Calculated properties

- VPd$_{3}$Se$_{4}$ (space group P-43m): vdW-DF-cx enthalpy of formation -0.33 eV atom⁻¹